crystal; space group; case; functional; remark; result
Zr2RuSi2; Immm, orthorhombic; -; DFT (PBEsol); -; "D(E) averaged from about 0.2 eV below to about 0.2 eV above E_F 0.568 states/eV per atom; G_H 101.2 GPa; Hill Young's modulus E_H 255.8 GPa; Poisson's ratio ν_H in the Hill approximation 0.264; longitudinal wave velocity of the polycrystalline aggregate 6.772 km/s; aggregate shear-wave velocity V_S 3.836 km/s"
KTlSi; P-6m2, hexagonal; -; DFT (PBEsol); -; "D(E) averaged from about 0.2 eV below to about 0.2 eV above E_F 0.118 states/eV per atom; G_H 16.13 GPa; Hill Young's modulus E_H 40.03 GPa; elastic stiffness constant C11 81.33 GPa; elastic stiffness constant C12 29.18 GPa; elastic stiffness constant C13 3.65 GPa"
PtAg; P63/mmc; -; SG4; -; "D(E) averaged from about 0.2 eV below to about 0.2 eV above E_F 0.410 states/eV per atom; avg. Fermi velocity v_F 8.220 10⁵ m/s; unscreened plasma energy averaged over polarisation directions 6.893 eV; Drude plasma frequency for light polarized in the basal plane 7.573 eV; bare c-axis plasma frequency ω_p,c 5.275 eV; directionally averaged resistivity–mean free path product 8.757 10⁻¹⁶ Ω m²"
Au5Si; P-62m, hexagonal; -; MN12-SX; -; D(E) averaged from about 0.2 eV below to about 0.2 eV above E_F 0.277 states/eV per atom
Ca2YGa3; P4/mmm, tetragonal; -; hybrid DFT (HSE06); -; D(E) averaged from about 0.2 eV below to about 0.2 eV above E_F 0.371 states/eV per atom
Y3AlO; Pm-3m, cubic; -; MS2; -; D(E) averaged from about 0.2 eV below to about 0.2 eV above E_F 0.582 states/eV per atom
Pb2CdSnTe4; P4mm, tetragonal; -; DFT (PBEsol); -; D(E) averaged from about 0.2 eV below to about 0.2 eV above E_F 0.134 states/eV per atom
SrZn2GaSi; I4mm, tetragonal; -; DFT (r2SCAN); -; D(E) averaged from about 0.2 eV below to about 0.2 eV above E_F 0.233 states/eV per atom
AgRhSe2; R3m, rhombohedral; -; DFT (PBEsol); -; "D(E) averaged from about 0.2 eV below to about 0.2 eV above E_F 0.301 states/eV per atom; avg. Fermi velocity v_F 1.948 10⁵ m/s; elastic stiffness constant C11 124.4 GPa; elastic stiffness constant C12 73.77 GPa; elastic stiffness constant C13 82.31 GPa; elastic stiffness constant C33 112.8 GPa"
HfMoSe4; C2/m, monoclinic; -; DFT (r2SCAN); -; "D(E) averaged from about 0.2 eV below to about 0.2 eV above E_F 0.296 states/eV per atom; spin polarization near the Fermi level 91.51 %; maximum site-projected spin moment 1.767 μB"
MoZn2Al; P4/mmm; -; HISS; -; "D(E) averaged from about 0.2 eV below to about 0.2 eV above E_F 0.328 states/eV per atom; avg. Fermi velocity v_F 6.060 10⁵ m/s"
AuMg4; I4/mmm, tetragonal; -; hybrid DFT (HSE06); doubtful: it relaxed to a cell whose proportions differ from the given one's by over 8%; D(E) averaged from about 0.2 eV below to about 0.2 eV above E_F 0.289 states/eV per atom
ScPt2Ni; P4/mmm, tetragonal; -; r2SCAN+SOC; -; "D(E) averaged from about 0.2 eV below to about 0.2 eV above E_F 0.523 states/eV per atom; maximum site-projected spin moment 0.559 μB; maximum magnitude of the site-projected orbital moment 0.025 μB"
NbW; Fd-3m, cubic; -2% uniaxial strain along [001]; DFT (r2SCAN); -; "D(E) averaged from about 0.2 eV below to about 0.2 eV above E_F 0.623 states/eV per atom; avg. Fermi velocity v_F 7.484 10⁵ m/s; elastic strain energy 6.458 meV/atom; σ (uniaxial, tension positive) -6.239 GPa"
HfPt2Au; I4/mmm, tetragonal; +1% biaxial strain in the (001) plane; r2SCAN-L; -; "D(E) averaged from about 0.2 eV below to about 0.2 eV above E_F 0.295 states/eV per atom; avg. Fermi velocity v_F 6.727 10⁵ m/s; elastic strain energy 2.445 meV/atom; direction-averaged in-plane stress σ_ip (positive for tension) 2.488 GPa"
Ag2Ru5; I4/mmm, tetragonal; -; rMS-RPBEl; -; D(E) averaged from about 0.2 eV below to about 0.2 eV above E_F 0.998 states/eV per atom
Ti2PtS2Se4; P3m1, trigonal; -; GAM; -; D(E) averaged from about 0.2 eV below to about 0.2 eV above E_F 0.299 states/eV per atom
Sr2Au3Pb; R-3m, rhombohedral; -; r2SCAN-L; -; D(E) averaged from about 0.2 eV below to about 0.2 eV above E_F 0.459 states/eV per atom
ZrAgCu; P-6m2, hexagonal; -; MS-PBEl; -; "D(E) averaged from about 0.2 eV below to about 0.2 eV above E_F 0.651 states/eV per atom; avg. Fermi velocity v_F 4.578 10⁵ m/s"
Zr2MoAg; P4/mmm; -; DFT (PBEsol); -; "D(E) averaged from about 0.2 eV below to about 0.2 eV above E_F 0.844 states/eV per atom; avg. Fermi velocity v_F 3.802 10⁵ m/s; G_H 34.64 GPa; Hill Young's modulus E_H 95.64 GPa; elastic stiffness constant C11 211.1 GPa; elastic stiffness constant C12 113.5 GPa"
TiPtHg; P4/nmm, tetragonal; -; DFT (PBEsol); -; D(E) averaged from about 0.2 eV below to about 0.2 eV above E_F 0.927 states/eV per atom
SnGe3; R3m; +1% biaxial strain in the (0001) plane; DFT (r2SCAN); -; "D(E) averaged from about 0.2 eV below to about 0.2 eV above E_F 0.046 states/eV per atom; elastic strain energy 1.915 meV/atom; direction-averaged in-plane stress σ_ip (positive for tension) 1.367 GPa"
AuAg; R-3m, rhombohedral; -; r2SCAN+D3(BJ)-ATM+SOC; -; "D(E) averaged from about 0.2 eV below to about 0.2 eV above E_F 0.266 states/eV per atom; avg. Fermi velocity v_F 13.68 10⁵ m/s"
Ba2Sr2Ag; P4/mmm, tetragonal; -; rMS-RPBEl; -; D(E) averaged from about 0.2 eV below to about 0.2 eV above E_F 1.013 states/eV per atom
In2Al2N3As; Pm, monoclinic; -; BLYP; -; D(E) averaged from about 0.2 eV below to about 0.2 eV above E_F 0.195 states/eV per atom
LaScSe2; P4/mmm; -; MS-B86bl; -; "D(E) averaged from about 0.2 eV below to about 0.2 eV above E_F 0.708 states/eV per atom; avg. Fermi velocity v_F 5.399 10⁵ m/s"
InSnSb; P63mc, hexagonal; -1.2% uniaxial strain along [0001]; r2SCAN+D3(BJ); doubtful; D(E) averaged from about 0.2 eV below to about 0.2 eV above E_F 0.371 states/eV per atom
MgCd2Sb2; P-3m1, trigonal; -; r2SCAN+rVV10; -; D(E) averaged from about 0.2 eV below to about 0.2 eV above E_F 0.145 states/eV per atom
Ta3Nb4; I4/mmm, tetragonal; +0.75% biaxial strain in the (110) plane; mBEEF; -; D(E) averaged from about 0.2 eV below to about 0.2 eV above E_F 1.507 states/eV per atom
Nb2Ni; I4/mcm, tetragonal; +0.8% biaxial strain in the (100) plane; vdW-DF3-opt2; -; D(E) averaged from about 0.2 eV below to about 0.2 eV above E_F 1.229 states/eV per atom
ScPt2Zn; I4/mmm, tetragonal; -; DFT (PBEsol); -; "D(E) averaged from about 0.2 eV below to about 0.2 eV above E_F 0.286 states/eV per atom; avg. Fermi velocity v_F 7.484 10⁵ m/s; G_H 70.63 GPa; Hill Young's modulus E_H 187.2 GPa; elastic stiffness constant C11 231.9 GPa; elastic stiffness constant C12 153.8 GPa"
Zr4Si2CN; P-3m1, trigonal; -1.5% biaxial strain in the (0001) plane; MS0; -; "D(E) averaged from about 0.2 eV below to about 0.2 eV above E_F 0.323 states/eV per atom; elastic strain energy 6.280 meV/atom; direction-averaged in-plane stress σ_ip (positive for tension) -4.176 GPa"